DFT results

compound & symmetry & theory & result \\
\hline
Bi2Sb2SeSTe4 & P2/m & HSE06+D3(BJ) & calculated bandgap 0.2 eV \\
Hf$_{2}$Pt$_{2}$Se$_{7}$Te & P3m1 & LDA & calculated bandgap 0.0 eV \\
BaWS$_{4}$ & I4$_{1}$/a & rMS-RPBEl & calculated bandgap 1.8 eV \\
In2Al2N3As & Pm & r2SCAN+SOC & E$_{f}$ -0.5 eV per atom \\